Calculated properties

PET-OMat-S (machine-learned potential) gives Cd4STe3 (Amm2) a formation energy per atom of -0.48 eV/atom.
r2SCAN gives NbSb (P213) an atomic volume of 20.1 A^3/atom.